crystal; method; remark; reaction enthalpy ΔHr (298 K) [kJ/mol]; ΔG of reaction at 100 °C and 1 bar [kJ/mol]; ΔG of reaction at 200 °C and 1 bar [kJ/mol]; ΔG of reaction at 300 °C and 1 bar [kJ/mol]; ΔG of reaction at 400 °C and 1 bar [kJ/mol]
the gas-phase silylation MoBr4 + SiHCl3 → Mo(SiCl3)Br3 + HBr; ωB97M-V//ωB97X-D3(BJ); not checked against measurements; 75.4; 82.1; 84.6; 87.1; 89.6